Calculated properties

Task: estimate the r²SCAN+SOC result for the point defect Cu_Zn in Ba3Au2Zn2P4 (P-3m1) (1-in-8 replacement).
Answer: density of states within about 0.4 eV of the Fermi energy 0.100 states/eV per atom

Q: What does PBEsol give for a (100)-oriented Rb2AsOF5 surface (I4mm) (11.8 Å thick film)?
A: The ionization potential (IP) is 6.30 eV.

Q: What does PBEsol give for Ba2SrTaO6 (C2/m) (remark: without LO-TO splitting)?
A: The top zone-centre optical mode is 735 cm⁻¹.

Q: What does HSE06 give for Ti6V6Mn2Cu (Fmmm)?
A: The calculated E_gap is 0.00 eV.

Task: estimate the PBEsol result for the point defect Ga_i⁰ in GaAl2P2As (Cm) (36-atom host supercell, chemical potentials taken from the elemental phases).
Answer: E_form 2.98 eV

Task: estimate the PET-OMAD-S (machine-learned potential) result for the point defect Zr_Y (site 2 of 2) in Y3Zn2Ga4 (C2/m) (1-in-9 replacement).
Answer: substitution energy 0.34 eV

Q: What does PET-OMat-S (machine-learned potential) give for SnPbSeTe (C2)?
A: The formation energy per atom is -0.41 eV/atom.

Task: estimate the r²SCAN+D3(BJ)+SOC result for a neutral N interstitial in Nb2MoRu (Fm-3m) (32-atom cell).
Answer: density of states within about 0.4 eV of the Fermi energy 0.454 states/eV per atom